Computed values

NH6PO4 (space group I-42d) / r2SCAN / NLO coefficient d<sub>powder</sub>: 0.53 pm/V / max. d<sub>SHG</sub> (all polarizations parallel): 0.72 pm/V / Miller's rule coefficient Δ: 0.229 pm/V
perovskite SrTaO<sub>2</sub>N (space group I4/mcm, No. 140), hole transport / HSE06+SOC / S at carrier concentration 1e+18 cm⁻³ and T = 600 K: 596 μV/K / S at carrier concentration 1e+19 cm⁻³ and T = 600 K: 399 μV/K / S at carrier concentration 1e+20 cm⁻³ and T = 600 K: 216 μV/K / S at carrier concentration 1e+21 cm⁻³ and T = 600 K: 98 μV/K
ZrNBr (space group R-3m, No. 166), temperature: 600 K / r²SCAN+rVV10 / median MFP of heat-carrying phonons: 24 nm / thermal-conductivity-weighted median phonon group velocity: 2.9 km/s / median relaxation time of heat-carrying phonons: 7.2 ps
Ti2Ag (space group I4/mmm), at 300 K / r2SCAN / median velocity of phonons carrying heat along the best-conducting direction: 2.1 km/s / median relaxation time τ of the heat carriers in the direction of maximum thermal conductivity: 5.0 ps
rhombohedral NdAlO<sub>3</sub>, conduction electrons / HSE06 / S at carrier concentration 1e+18 cm⁻³ and T = 600 K: -620 μV/K / S at carrier concentration 1e+19 cm⁻³ and T = 600 K: -422 μV/K / S at carrier concentration 1e+20 cm⁻³ and T = 600 K: -228 μV/K / S at carrier concentration 1e+21 cm⁻³ and T = 600 K: -71 μV/K
MgSiAsP (space group I2<sub>1</sub>2<sub>1</sub>2<sub>1</sub>, No. 24) / r2SCAN / NLO coefficient d<sub>powder</sub>: 40.8 pm/V / max. d<sub>SHG</sub> (all polarizations parallel): 55.8 pm/V / Miller's rule coefficient Δ: 0.110 pm/V
SrLaAgTe2Se (space group Cmcm), at 300 K / r²SCAN+rVV10 / 100 × F<sub>cubic</sub>/F<sub>harmonic</sub> at classical thermal displacements: 21 / four-phonon share of heat-carrying phonon scattering in per cent: 11 / coherence contribution to lattice thermal conductivity in percent: 9
YBiFe2O6 (space group R3) / r²SCAN+U and HSE06 / wavenumber of the most intense infrared band: 275 cm⁻¹ / maximum IR mode intensity: 3677 km/mol / total infrared absorption intensity: 11288 km/mol / max. polar LO freq.: 664 cm⁻¹
ZnBeS<sub>2</sub> (space group R3m, No. 160) / r2SCAN (remark: signs depend on the cell's orientation) / ionic Pockels tensor component r<sub>33</sub>^ion: 0.01 pm/V / ionic Pockels tensor component r<sub>22</sub>^ion: -0.17 pm/V / ionic Pockels tensor component r<sub>51</sub>^ion: -0.06 pm/V / ionic Pockels tensor component r<sub>13</sub>^ion: -0.10 pm/V
RbScHBP<sub>2</sub>O<sub>9</sub> (space group P-1, No. 2) / r2SCAN / frequency of the highest phonon mode: 3712 cm⁻¹ / highest Γ-point LO phonon wavenumber: 3712 cm⁻¹ / phonon band centre: 597 cm⁻¹ / θ<sub>D</sub> (from mean phonon frequency): 1145 K / largest gap in the phonon spectrum: 2424 cm⁻¹ / zero-point energy: 111.0 meV/atom
Au<sub>2</sub>P<sub>3</sub> (space group C2/m, No. 12), conduction electrons / r²SCAN+SOC (remark: The undoped crystal's own electrons and holes change the coefficient by 10 μV/K or more up to 10¹⁹ per cm³ at 300 K, up to 10²⁰ at 600 K and up to 10²⁰ at 900 K, and the second set's often at heavier doping and lower temperature too. Those values, of which some even have their sign reversed, hang on the overlap, and on giving electrons and holes the same relaxation time. r2SCAN can close a real gap. HSE06 gives these bands no gap) / S at carrier concentration 1e+18 cm⁻³ and T = 300 K: 8 μV/K / S at carrier concentration 1e+19 cm⁻³ and T = 300 K: 5 μV/K / S at carrier concentration 1e+20 cm⁻³ and T = 300 K: -23 μV/K / S at carrier concentration 1e+21 cm⁻³ and T = 300 K: -25 μV/K
CaGa2P2 (space group P63/mmc) / HSE06+SOC / carrier concentration n = p in the undoped material at 600 K: 2.3e+16 cm^-3 / carrier concentration n = p in the undoped material at 900 K: 5.2e+17 cm^-3
Hg<sub>2</sub>CdSe<sub>3</sub> (space group Cc, No. 9), hole transport / r²SCAN+SOC (remark: The undoped crystal's own electrons and holes change the coefficient by 10 μV/K or more up to 10¹⁹ per cm³ at 300 K, up to 10²⁰ at 600 K and up to 10²⁰ at 900 K, and the second set's often at heavier doping and lower temperature too. Those values, of which some even have their sign reversed, hang on the gap, and on giving electrons and holes the same relaxation time. r2SCAN can close a real gap) / peak thermoelectric power factor per relaxation time at room temperature for a thermopower magnitude of 100 μV/K or more: 5.8 ×10¹⁰ W/(m K² s) / peak thermoelectric power factor per relaxation time at 600 K for a thermopower magnitude of 100 μV/K or more: 27 ×10¹⁰ W/(m K² s)
wurtzite BP (space group P6<sub>3</sub>mc, No. 186), hole transport / HSE06+SOC / maximum PF/τ at room temperature: 5.4 ×10¹⁰ W/(m K² s) / maximum PF/τ at 600 K: 15 ×10¹⁰ W/(m K² s) / maximum PF/τ at 900 K: 29 ×10¹⁰ W/(m K² s)
PbZrO<sub>3</sub> (space group Pba2, No. 32), hole transport / r²SCAN+SOC / S at carrier concentration 1e+18 cm⁻³ and T = 300 K: 576 μV/K / S at carrier concentration 1e+19 cm⁻³ and T = 300 K: 380 μV/K / S at carrier concentration 1e+20 cm⁻³ and T = 300 K: 193 μV/K / S at carrier concentration 1e+21 cm⁻³ and T = 300 K: 54 μV/K
tetragonal CsPb2Cl5 (space group I4/mcm) / r²SCAN+rVV10 / mean on-site interatomic force constant (IFC) for Cs: 32 N/m / mean on-site interatomic force constant (IFC) for Pb: 64 N/m / mean on-site interatomic force constant (IFC) for Cl: 45 N/m
Sr3Ge2B6O16 (space group P-1) / r2SCAN / formation energy: -2.69 eV per atom
ordered In<sub>0.5</sub>Al<sub>0.5</sub>N (space group Pna2<sub>1</sub>, No. 33) / r2SCAN / stiffness coefficient c<sub>11</sub>: 298 GPa / stiffness coefficient c<sub>12</sub>: 127 GPa / stiffness coefficient c<sub>13</sub>: 94.8 GPa / stiffness coefficient c<sub>22</sub>: 298 GPa / stiffness coefficient c<sub>23</sub>: 104 GPa / stiffness coefficient c<sub>33</sub>: 323 GPa
Ca<sub>3</sub>Ga<sub>2</sub>Sn<sub>2</sub>SiO<sub>12</sub> (space group I4<sub>1</sub>/acd, No. 142), temperature: 300 K / r2SCAN / phononic part of the thermal conductivity for heat flow along the crystallographic a axis: 5.5 W m-1 K-1 / lattice thermal conductivity along the b axis: 5.5 W m-1 K-1 / c-axis phonon thermal conductivity k<sub>ph</sub>: 7.2 W m-1 K-1
ZnSiP (space group C2/m, No. 12), hole transport / HSE06+SOC / S at carrier concentration 1e+18 cm⁻³ and T = 300 K: 386 μV/K / S at carrier concentration 1e+19 cm⁻³ and T = 300 K: 197 μV/K / S at carrier concentration 1e+20 cm⁻³ and T = 300 K: 62 μV/K
Cu<sub>2</sub>ScAlO<sub>4</sub> (space group P-3m1, No. 164) / r2SCAN / Cu c-axis RMS displacement at 298 K: 0.060 Å / square root of the mean-square displacement (MSD) of Cu along an axis normal to c at 298 K: 0.124 Å / Sc c-axis RMS displacement at 298 K: 0.105 Å / square root of the mean-square displacement (MSD) of Sc along an axis normal to c at 298 K: 0.058 Å / Al c-axis RMS displacement at 298 K: 0.069 Å / square root of the mean-square displacement (MSD) of Al along an axis normal to c at 298 K: 0.066 Å
rhombohedral YMn3(BO3)4 (space group R3) / r²SCAN+U and HSE06 / wavenumber of the most intense infrared band: 1170 cm⁻¹ / maximum IR mode intensity: 7571 km/mol / total infrared absorption intensity: 22119 km/mol / max. polar LO freq.: 1457 cm⁻¹
CaC<sub>2</sub> (space group I4/mmm, No. 139) / HSE06 / high-frequency dielectric constant: 3.56 / refractive index: 1.89 / refractive index anisotropy (Δn): 0.223 / below-gap reflectance: 0.094 / optical polarizability: 5.25 Å³ per formula unit [expt.: refractive index 1.75, size of the birefringence 0.05 (at 589 nm)]
Na<sub>5</sub>Al(PO<sub>4</sub>)<sub>2</sub>F<sub>2</sub> (space group P-3, No. 147) / r2SCAN / one-dimensional rms displacement of Na atoms at 0 K: 0.066 Å / one-dimensional rms displacement of Al atoms at 0 K: 0.044 Å / one-dimensional rms displacement of P atoms at 0 K: 0.040 Å / one-dimensional rms displacement of O atoms at 0 K: 0.061 Å / one-dimensional rms displacement of F atoms at 0 K: 0.059 Å
Be<sub>3</sub>(PO<sub>4</sub>)<sub>2</sub>·2H<sub>2</sub>O (space group C2/c, No. 15) / r2SCAN / specific heat at constant volume at 298 K: 0.974 J g⁻¹ K⁻¹
La<sub>3</sub>YS<sub>6</sub> (space group R-3, No. 148), temperature: 600 K / r²SCAN+rVV10 / frequency at 50% cumulative lattice thermal conductivity for 100 nm grains: 42 cm⁻¹ / frequency at 90% cumulative lattice thermal conductivity for 100 nm grains: 112 cm⁻¹
GeO (space group P212121), at 600 K / r2SCAN / median MFP of heat-carrying phonons: 7.7 nm / thermal-conductivity-weighted median phonon group velocity: 1.9 km/s / median relaxation time of heat-carrying phonons: 4.1 ps
Sb<sub>2</sub>TeSe<sub>2</sub> (space group R3m, No. 160) / r²SCAN+rVV10 and r²SCAN (remark: signs depend on the cell's orientation) / piezoelectric matrix element d<sub>15</sub> (strain-charge form): -45.2 pC/N / piezoelectric matrix element d<sub>22</sub> (strain-charge form): 27.1 pC/N / piezoelectric matrix element d<sub>31</sub> (strain-charge form): 1.7 pC/N / piezoelectric matrix element d<sub>33</sub> (strain-charge form): -17.4 pC/N
Li<sub>2</sub>C<sub>2</sub>O<sub>4</sub> (space group P2<sub>1</sub>/c, No. 14) / r2SCAN / frequency of the highest phonon mode: 1783 cm⁻¹ / highest Γ-point LO phonon wavenumber: 1783 cm⁻¹ / phonon band centre: 586 cm⁻¹ / θ<sub>D</sub> (from mean phonon frequency): 1125 K / largest gap in the phonon spectrum: 433 cm⁻¹ / zero-point energy: 109.1 meV/atom
CaMnF6 (space group R-3) / r²SCAN+U / mean vibrational wavenumber of the Ca sublattice: 219 cm⁻¹ / mean vibrational wavenumber of the Mn sublattice: 389 cm⁻¹ / mean vibrational wavenumber of the F sublattice: 311 cm⁻¹
La<sub>3</sub>WO<sub>6</sub>(BO<sub>3</sub>) (space group P6<sub>3</sub>, No. 173), temperature: 600 K / r2SCAN / κ<sub>L</sub>: 1.1 W m-1 K-1 / κ<sub>lat</sub> without phonon-isotope scattering: 1.1 W m-1 K-1 / lattice contribution to the thermal conductivity with 100 nm grains: 1.0 W m-1 K-1 / lattice thermal diffusivity (D<sub>lat</sub>): 0.38 mm²/s / heat capacity at constant volume (C<sub>v</sub>): 2.77 MJ/(m³ K) / anharmonic phonon linewidth as a percentage of phonon frequency (weighted by heat capacity): 7.4
GaSiTe (space group R-3m, No. 166), temperature: 300 K / r²SCAN+rVV10 / phononic part of the thermal conductivity for heat flow along the crystallographic a axis: 34 W m-1 K-1 / lattice thermal conductivity along the b axis: 34 W m-1 K-1 / c-axis phonon thermal conductivity k<sub>ph</sub>: 2.4 W m-1 K-1